DFT results

Task: estimate the PBEsol on r2SCAN geometries result for interstitial Na in Nb2N (P-31m) (remark: not checked against measurements).
Answer: E$_{sol}$(Na) vs. bulk Na 7.79 eV

Q: What does r2SCAN give for H interstitial close to the Si(001)/Si$_2$N$_2$O interface (0.5 Å into the Si from interface 1, bonded to 1 Si at charge +1, bonded to 1 Si at charge -1, Fermi level at the VBM of Si, against H2 molecules) (remark: one site in one model; includes a wider rearrangement of the stack; not checked against measurements)?
A: The E$_f$ (q = +1) is 0.25 eV.

Task: estimate the r2SCAN result for an In atom (bonded to 6 O; to 7 O without the defect; 3.72 Å from the defect) at interstitial H (charge +1; as a hydroxyl; nearest metals Zn at 2.5 Å, Zn at 2.6 Å, In at 2.8 Å, In at 2.8 Å and In at 3.2 Å) in a-In–Ga–Zn–O with cation ratio In:Ga:Zn = 2:1:2 (remark: not checked against measurements; a learned potential made the glass; includes a lasting rearrangement of the glass; without the cell's charged background, about 0.2 eV higher per unit of positive charge; with the core hole its sign may differ).
Answer: In 1s binding energy shift in the initial-state approximation, relative to the In mean in the pristine film 0.35 eV and initial-state contribution to the In 1s binding energy shift, referenced to the same atom with no defect present 0.41 eV

Q: What does ωB97M-V//ωB97X-D3(BJ) give for the gas-phase ion-pair formation e⁻ + NbO(OH)(OiPr)2 → NbO(OH)(OiPr)⁻ + OiPr⁺ (rearranged) + e⁻ (remark: not checked against measurements)?
A: The 0 K thermochemical threshold energy is 9.31 eV.

Task: estimate the r2SCAN with HSE06 band edges result for aluminum substituting for lanthanum (AlLa) in hexagonal La$_2$O$_3$ (P$\bar{3}$m1) (remark: r2SCAN misplaces the host's 4f levels; the carriers may be the host's own; a charge may not be stable; the host's gap may be too narrow; the carriers probably lie mostly on the host's atoms).
Answer: charge-state transition level (0/2+) referenced to the VBM 0.97 eV and charge-state transition level (0/2+) under the CBM 4.32 eV

Q: What does rev-vdW-DF2//r2SCAN+rVV10 give for the reaction Zn(C2H5)2(g) → ZnC2H5* + C2H5* (dissociative adsorption) at two atoms of one trimer (bare As and bare As) on clean InAs (111)B substrate with the (2×2) surface structure (1.92 nm² cell) (remark: not checked against measurements)?
A: The adsorption energy before reaction, E(adsorbed) − E(separated) is -0.50 eV and the reaction energy from separated reactants to product is -1.03 eV.

Q: What does optB88-vdW//rev-vdW-DF2 give for SiCl$_4$* dissociation to SiCl$_3$* + Cl* over Si-precovered, Si-terminated NbSi$_2$(10$\bar{1}$2) (13.7 adatoms/nm²) (1.53 nm² cell) (remark: the same calculation in rev-vdW-DF2 missed its lab check on clean surfaces' barriers; the layer has a lower arrangement that the search missed)?
A: The forward barrier E$_a$,fwd, referenced to the adsorbed reactant is 0.34 eV and the E$_a$,app (from the gas-phase reactant) is -0.24 eV.

Task: estimate the harmonic transition-state theory on optB88-vdW//rev-vdW-DF2 result for the reaction SiH3CH3* → CH3* + SiH3* on Ru/Si-terminated CsCl-type RuSi(110) precovered with 6.2 CO per nm² (0.97 nm² cell) (remark: the same calculation in rev-vdW-DF2 missed its lab check on clean surfaces' barriers; the surface itself rearranges).
Answer: log10 of the reverse rate constant in s⁻¹ at 300 °C, per site at unit coverages -1.1 and log10 of the reactive sticking coefficient at 300 °C, neglecting site blocking by the layer -9.8

Task: estimate the HSE06 (partly with r2SCAN force constants) + T-matrix result for Hf on Zn's site in wurtzite ZnO (P63mc) (charge +2) (remark: not checked against measurements; the defect's scattering is probably a little low; a charged defect's resonance can depend on the cell's size; the change in the bonds probably reaches beyond the atoms calculated).
Answer: ν$_{res}$, lowest resonant scattering frequency of phonons, sharp or broad, from phase shifts 1.6 THz

Task: estimate the ωB97X-D3(BJ) result for a gas-phase ligand-exchange intermediate (reactants RhCl3 + BBr3, products RhBrCl2 + BBr2Cl) (2S+1 = 1, both reactant-side and product-side bonds present).
Answer: r(B–Cl) for the bond made in the reaction 1.85 Å and B–Cl Mayer BO (bond made in the reaction) 1.01

Q: What does TASK give for V_O near the Al$_2$O$_3$/InAs(001) interface (In-terminated InAs) (0.2 Å into the InAs from interface 2, the lower cation-terminated (001) face of InAs against Al2O3, at a site bonded to 1 Al + 2 In) (remark: one site in one model; shallow levels aren't counted; includes a wider rearrangement of the stack)?
A: The charge state stable throughout the band gap of InAs is 2 e.

Q: What does RPBE//rev-vdW-DF2 give for RuCp2 adsorbed on Al-terminated RuAl(100) precovered with 6.2 CH3 per nm² (1.61 nm² cell) (remark: the same calculation in rev-vdW-DF2 missed its lab check on clean surfaces)?
A: The E$_{ads}$ (negative if bound) is 1.02 eV and the E$_{ads}$ − E$_{ads}$(clean surface), positive if weaker is 0.86 eV.

Q: What does HSE06 ΔSCF on r2SCAN+rVV10 geometries give for an F atom (bonded to Si; the lower in binding energy of 2 such) of intact adsorbed SiF4 on bare β-Si3N4(0001) (coverage 0.67 per nm²) (remark: its lab check passed, but had no case like this; the surface is metastable, as it has a lower form; partly dissociated, with a bond stretched by over 18%; at best metastable, as a reacted form is lower)?
A: The F 1s BE (vs. E$_{vac}$ of the adsorbate-free surface, one-point calibration to experiment) is 692.95 eV.

Q: What does HSE06 on r2SCAN geometries give for an O atom (bonded to 4 Zn; 3.40 Å from the defect) at an O vacancy holding one H (charge -1; as H on metal; the missing O was bonded to 4 Zn; nearest metals Zn at 1.6 Å, Zn at 1.7 Å, Zn at 1.7 Å, Zn at 2.2 Å and Zn at 3.5 Å) in gallium zinc oxide (amorphous, 1 Ga per 5 Zn) (remark: such values missed their lab check; a learned potential made the glass; metals trap two of the electrons, and in HSE06 such forms are almost never as stable as charge +1)?
A: The C_Q (e²qQ/h) of ¹⁷O is 4.90 MHz.

Q: What does r2SCAN give for Zn on Ga's site next to interstitial H in zinc-blende GaSb (F-43m) (charge 0, C3v symmetry)?
A: The H-Sb bond distance at the defect in the 64-site cell with one k-point is 1.737 Å and the net integrated spin magnetization is 0 μ_B.

Task: estimate the ωB97X-D3(BJ) result for the product complex of the gas-phase protolysis Sc(MeCp)3 + HI → Sc(MeCp)2I + MeCpH (singlet; MeCpH: 1-methylcyclopentadiene).
Answer: entropy relative to the separated reactants at 298 K and 1 bar -136.1 J/(mol K) and Hirshfeld fragment charge (first reactant) 0.24 e

Q: What does DD-r2SCAN give for Fe on B's site in BN (F-43m) (net spin 5 μB at charge 0 and 4 μB at charge -1) (remark: such values missed their lab check)?
A: The 0 K emission peak width (FWHM) for capture of a CBM electron by the 0 charge state is 0.57 eV and the free-to-bound emission linewidth at 0 K (hole capture in charge state -1) is 0.56 eV.

Q: What does DD-PBE0 on HSE06 geometries give for Zr on Hf's site in HfO2 (Pca21) (charge -1, spin 1/2, about C1 symmetry, nucleus: Zr with 7 O at 2.10 to 2.29 Å, part of the defect and with the most spin) (remark: the electron may be partly the host's own)?
A: The Voronoi spin population of the atom is 0.464 electrons.

Task: estimate the RPBE//rev-vdW-DF2 result for the reaction Ru(dmbd)(CO)$_3$* → Ru(CH$_3$C(CH)C(CH$_2$)CH$_3$)(CO)$_3$* + H* on Ru(0001) precovered with 7.5 CO per nm² (1.59 nm² cell, dmbd: 2,3-dimethylbutadiene) (remark: the barrier may be too high, as the path starts above the reactants' lowest state; only an estimate, as no saddle converged).
Answer: E$_a$,app (from the gas-phase reactant) 2.31 eV

Task: estimate the HSE06 result for the zinc-vacancy pair (ZnAl–VAl) in sapphire (Al$_2$O$_3$) (charge -2, spin 1, about C1 symmetry, nucleus: O with 2 Al at 1.85 to 1.90 Å and 1 Zn at 2.12 Å, 3.25 Å from the atom with the most spin).
Answer: isotropic hyperfine parameter a for ¹⁷O -24.4 MHz, anisotropic ¹⁷O hyperfine coupling constant b (A∥ = a + 2b) -59.8 MHz, ¹⁷O nuclear quadrupole coupling e²Qq/h -13.8 MHz, η$_{EFG}$ 0.37, Voronoi spin population of the atom 0.778 electrons and spin-up minus spin-down s occupation in the atom's PAW sphere 0.012 electrons

Task: estimate the HSE06 on r2SCAN geometries result for a Zn atom (bonded to 4 O; 3.97 Å from the defect) at interstitial H (charge +1; as a hydroxyl; nearest metals Ga at 2.4 Å, Zn at 2.6 Å, Ga at 3.2 Å, Zn at 3.4 Å and Zn at 3.6 Å) in gallium zinc oxide (amorphous, 1 Ga per 1 Zn) (remark: such values missed their lab check; a learned potential made the glass; includes a lasting rearrangement of the glass).
Answer: ⁶⁷Zn C_Q 21.4 MHz

Q: What does r2SCAN give for the [1$\bar{2}$10](30$\bar{3}$2) symmetric tilt GB (tilt axis, then GB plane) in hcp Hf (remark: this method missed its lab check)?
A: The E$_{GB}$ is 0.783 J/m² and the area-normalised excess volume is 0.29 Å.

Task: estimate the harmonic transition-state theory on optB88-vdW//rev-vdW-DF2 result for the decomposition of CH$_3$CH$_2$I* to CH$_3$CHI* + H* over Ir(111) in the presence of coadsorbed cyclopentadienyl (Cp) at 1.9 nm⁻² (1.61 nm² cell) (remark: the same calculation in rev-vdW-DF2 missed its lab check on clean surfaces' barriers; the layer has a lower arrangement that the search missed; any barrier to entering the layer is left out; further bonds break past the saddle).
Answer: log10 of the reactive sticking coefficient at 300 °C, neglecting site blocking by the layer -5.0

Task: estimate the LAK on r2SCAN geometries result for a Ga atom (bonded to 5 O; 3.03 Å from the defect) at interstitial H (charge +1; as a hydroxyl; nearest metals Ga at 2.6 Å, In at 2.7 Å, In at 2.7 Å, Ga at 3.0 Å and Zn at 3.4 Å) in amorphous form of InGaZnO$_4$ (remark: such values missed their lab check; a learned potential made the glass; includes a lasting rearrangement of the glass; the sign means little, as η is near 1).
Answer: ⁷¹Ga quadrupole coupling constant (C_Q) 14.0 MHz

Task: estimate the ωB97M-V/SMD//B3LYP-D4 result for OH⁻ attack on a SiF$_3$-OSiH$_3$ cluster representing SiO$_2$ with Si–O bond rupture in aqueous medium (no further explicit waters, etchant at 1 mol/L, associative path) (remark: this method missed its lab check; no saddle was found, so a constrained structure stands in for it; with so few waters the separated reactants lie too high, so the etchant seems too reactive).
Answer: ΔG‡(TS1) vs. separated reactants (Si–O formation, 25 °C) 17.8 kJ mol⁻¹

Q: What does r2SCAN give for an O atom (bonded to 4 In; 2.98 Å from the defect) at interstitial H (charge -1; as a hydroxyl; nearest metals Zn at 2.4 Å, In at 2.6 Å, In at 2.9 Å, In at 3.0 Å and In at 3.0 Å) in amorphous In-Zn oxide (In:Zn = 5:1) (remark: not checked against measurements; a learned potential made the glass; the structure isn't a minimum in HSE06; it may ionize in a larger cell; metals trap two of the electrons, and in HSE06 such forms are almost never as stable as charge +1; includes a lasting rearrangement of the glass; without the cell's charged background, about 0.2 eV higher per unit of positive charge; with the core hole its sign may differ)?
A: The O 1s binding energy shift in the initial-state approximation, relative to the O mean in the pristine film is -0.15 eV and the initial-state contribution to the O 1s binding energy shift, referenced to the same atom with no defect present is -0.05 eV.

Task: estimate the HSE06 ΔSCF on r2SCAN geometries result for an In atom (neighbours O at 2.16, 2.16, 2.19, 2.24, 2.32 and 2.50 Å; nearest metal Zn at 2.99 Å) in amorphous In-Ga-Zn oxide (In:Ga:Zn = 1:2:1) (defect-free, quenched sample 7) (remark: not checked against measurements; a learned potential made the glass).
Answer: In 3d BE shift vs. mean In BE of the defect-free film 0.62 eV

Q: What does HSE06 ΔSCF on r2SCAN+rVV10 geometries give for a surface Al atom (bonded to 3 N, and to N of the adsorbate; level with the adsorbate-free surface's top heavy atom) beside reacted SiH3(NMe2) (split into C2H8NSi (on Al and N) and H (on Al)) on clean AlN(10$\bar{1}$0) (coverage 1.08 per nm²) (remark: its lab check passed, but had no case like this; its calibration, in a metal, may not carry over; other products may be lower)?
A: The Al 2p3/2 BE (vs. E$_{vac}$ of the adsorbate-free surface, one-point calibration to experiment) is 77.67 eV.

Q: What does HSE06-D3(BJ)//r2SCAN+rVV10 give for the etch step (*CH2)SiF2(CH3) + HF(g) + NH3(g) → *CH3 + NH3(g) + SiF3(CH3)(g) (HF breaking the last Si-C back bond, with NH3 as the proton's relay) on low-cristobalite SiO$_2$(101) carrying 4.9 single silanol (≡Si–OH) sites per nm² (1.63 nm² cell) (remark: r2SCAN+rVV10 missed its lab check on barriers; a higher saddle may lie on the way; a proton is already shared or passed in the adsorbed state; the saddle covers only a later part of the step)?
A: The forward barrier from the adsorbed state is 1.79 eV.

Q: What does DD-RSH-CAM give for Rh on Zn's site in zinc-blende ZnSe (F-43m)?
A: The free-to-bound emission linewidth at 300 K (hole capture in charge state -1) is 0.34 eV.

Task: estimate the TASK result for near-interfacial C_i defect in an a-Al$_2$O$_3$/a-InGaZn$_4$O$_7$ stack (0.1 Å into the amorphous Al2O3 from interface 2, bonded to 2 O + 1 Zn at charge +3, bonded to 1 Ga + 1 O + 1 Zn at charge 0) (remark: one site in one model; includes a wider rearrangement of the stack; the defect moves or rebonds away from this site; the same calculation in HSE06 missed its lab check).
Answer: Hubbard U of the defect level, U_eff, with q = +2 as the middle charge state 3.79 eV and Hubbard U of the defect level, U_eff, with q = +1 as the middle charge state -1.53 eV

Q: What does HSE06 on r2SCAN geometries give for an O atom (bonded to 2 In and 1 Ga; 2.59 Å from the defect) at an O vacancy holding one H (charge -1; as H on metal; the missing O was bonded to 1 In and 2 Ga; nearest metals Ga at 1.3 Å, Ga at 2.0 Å, In at 2.2 Å, Ga at 3.5 Å and Ga at 3.6 Å) in indium gallium oxide (amorphous, 1 In per 5 Ga) (remark: such values missed their lab check; a learned potential made the glass; metals trap two of the electrons, and in HSE06 such forms are almost never as stable as charge +1)?
A: The C_Q (e²qQ/h) of ¹⁷O is 5.35 MHz.